Simulation summary

Calculations on the band of the Hf-O stretch of OH bonded to Hf (one mode per cell) at the reacting site after the step O-Hf(C5H5)(NMe2)(OH)* + H2O → O-Hf(C5H5)(OH)2* + HNMe2 (earlier: HfCp(NMe2)3 binds at O-H and loses NMe2 as HNMe2, then H2O replaces the grafted group's NMe2 with OH, releasing HNMe2) on α-cristobalite SiO₂(101) surface with 4.9 single silanol groups per nm² (1.6 nm² cell) with r²SCAN+rVV10 (remark: the product may have lower forms) yield a mean length of the bonds involved in the stretch of 1.980 Å and an interatomic force constant along the bond axis, from the Cartesian Hessian of 17.9 eV/Å².

Calculations on the band of the Ga-O stretch of OH bonded to Ga (one mode per cell) at the reacting site after the step O-SiH3* + H2O → O-SiH2(OH)* + H2 (earlier: SiH3(NiPr2) binds at O-H and loses NiPr2 as HNiPr2) on amorphous InGaZnO₄ surface model (OH coverage = 6.9 nm⁻²) (1.2 nm² cell) with PBEsol (remark: one small patch, and a learned potential made the glass; the product may have lower forms) yield a mean length of the bonds involved in the stretch of 1.837 Å.

Calculations on the band of the symmetric Ru-C stretch of CH bonded to two C and Ru (one mode per cell) at the reacting site after the step RuCp2 → Ru(C5H5)* + C5H5* on bare Ir(111) surface (1.0 nm² cell) with rev-vdW-DF2 (remark: the product may have lower forms) yield a mean length of the bonds involved in the stretch of 2.242 Å.

Calculations on the band of the Al-O stretch of OH bonded to Al (mixed with the bend of OH bonded to Al; motion of the slab's own bonds; the higher in wavenumber of 2 such; 2 modes per cell) on AlN(0001) with 0.75 ML OH and 0.25 ML H₂O on the top-layer Al atoms (1.0 nm² cell) with r²SCAN+rVV10 (remark: the slab has an unscreened polarization field) yield a mean length of the bonds involved in the stretch of 1.758 Å.

With PBEsol, we obtain for the band of the C-C stretch of CH3 bonded to C (mixed with the rock of CH3 bonded to C; the higher in wavenumber of 2 such; 2 modes per cell) at the reacting site after the step O-H* + Hf(NEtMe)4 → O-Hf(NEtMe)3* + HNEtMe on OH/H-terminated Si(100)-(2×1) (one of each per dimer, all OH on the same side of the dimer row) (1.2 nm² cell) (remark: the product may have lower forms) a mean length of the bonds involved in the stretch of 1.522 Å.

With r²SCAN+rVV10, we obtain for the band of the Mo-O stretch of O bonded to Hf and Mo (one mode per cell) at the reacting site after the step O-MoF5* + H2O → O-MoF4(OH)* + HF (earlier: MoF6 binds at O-H and loses F as HF) on hydroxyl-terminated monoclinic HfO₂(1̄11) with 2.3 terminal and 2.3 bridged OH per nm² (1.3 nm² cell) (remark: other bonds also changed, which the equation doesn't show; the product may have lower forms) a mean length of the bonds involved in the stretch of 1.719 Å and an interatomic force constant along the bond axis, from the Cartesian Hessian of 38.7 eV/Å².

Calculations on the band of the Si-N stretch of NH bonded to Hf and Si (one mode per cell) at the reacting site after the step N-Hf(NH2)(NEtMe)2* + NH3 → N-Hf(NH2)2(NEtMe)* + HNEtMe (earlier: Hf(NEtMe)4 binds at N-H and loses NEtMe as HNEtMe, then NH3 replaces the grafted group's NEtMe with NH2, releasing HNEtMe) on β-Si₃N₄(0001) (NH₂: 6.0 nm⁻², NH: 6.0 nm⁻²) (1.5 nm² cell) with rev-vdW-DF2 (remark: the product may have lower forms) yield a mean length of the bonds involved in the stretch of 1.717 Å.

Calculations on the band of the Ru-C stretch of C bonded to three C and Ru (mixed with the antisymmetric Ru-C stretch of CH bonded to two C and Ru; one mode per cell) at the reacting site after the step O-H* + Ru(EtCp)2 → O-Ru(EtCp)* + EtCpH on surface-hydroxylated α-Al₂O₃(0001) with bridge-bonded OH at an areal density of 15.3 nm⁻² (1.4 nm² cell) with r²SCAN+rVV10 (remark: the product may have lower forms) yield a mean length of the bonds involved in the stretch of 2.104 Å, an interatomic force constant along the bond axis, from the Cartesian Hessian of 8.7 eV/Å² and a contribution of the assigned motion to the band of 33 %.

With PBEsol, we obtain for the band of the antisymmetric W-C stretch of C bonded to O and three W (mixed with the skeletal bend at C bonded to O and three W; the lower in wavenumber of 2 such; one mode per cell) at the reacting site after the step Mo(CO)6 → Mo(CO)5* + CO* on bare W(110) (1.1 nm² cell) (remark: the product may have lower forms) a mean length of the bonds involved in the stretch of 2.318 Å.

With PBEsol, we obtain for the band of the C-C stretch of CH bonded to two C and Ru (mixed with the bend of CH bonded to two C and Ru; skeletal bend at Ru bonded to two C and 9 Ru; the 4th highest in wavenumber of 4 such; one mode per cell) at the reacting site after the step RuCp2 → Ru(C5H5)* + C5H5* on Ru(0001) covered by a quarter monolayer of hcp-hollow O in a (2×2) structure (1.0 nm² cell) (remark: the product may have lower forms) a mean length of the bonds involved in the stretch of 1.462 Å.

Calculations on the band of the S-C stretch of CH2 bonded to C and S (one mode per cell) at the reacting site after the step EtSH → SEt* + H* (EtSH dissociates at a bond to H) on bare Cu(111) surface (0.9 nm² cell) with rev-vdW-DF2 (remark: the product may have lower forms) yield a mean length of the bonds involved in the stretch of 1.866 Å.

With r²SCAN+rVV10, we obtain for the band of the antisymmetric Si-C stretch of CH3 bonded to Si (mixed with the rock of CH3 bonded to Si; the lower in wavenumber of 2 such; one mode per cell) at the reacting site after the step SiMe3(NMe2) → SiMe3* + NMe2* on bare GaN(10-10) (1.0 nm² cell) (remark: the product may have lower forms) a mean length of the bonds involved in the stretch of 1.882 Å, an interatomic force constant along the bond axis, from the Cartesian Hessian of 13.6 eV/Å² and a contribution of the assigned motion to the band of 52 %.

With rev-vdW-DF2, we obtain for the band of the C-H stretch of CH3 bonded to N (the higher in wavenumber of 2 such; 2 modes per cell) at the reacting site before the step NMe2* → MeN=CH2* + H* (earlier: NMe2 is adsorbed alone) on bare Mo(110) surface (1.1 nm² cell) a mean length of the bonds involved in the stretch of 1.108 Å.